First-principles data

Task: estimate the r2SCAN+rVV10 result for C12H16Br2CuN2O3 (P-1).
Answer: energy above the convex hull 206 meV atom⁻¹, energy of cohesion 4.59 eV/atom and ρ 2.00 g/cc

Task: estimate the r²SCAN result for Sc3Ag2Al7 (R-3m).
Answer: number of electrons in occupied 3d states per Sc atom 1.9, occupied Sc 3d band center relative to the Fermi level -1.50 eV, number of electrons in occupied 4d states per Ag atom 9.7, occupied Ag 4d band center relative to the Fermi level -6.11 eV, number of electrons in occupied 3p states per Al atom 2.5 and occupied Al 3p band center relative to the Fermi level -3.58 eV

Q: What does r2SCAN+rVV10 give for Tl₂TcBr₅Cl (I4mm)?
A: The magnetic moment is 0.0 μ_B/atom.

Task: estimate the HSE result for C5H12MnN2O9 (P-1).
Answer: largest magnitude of the magnetisation integrated over one Mn-centred atomic sphere 4.31 μ_B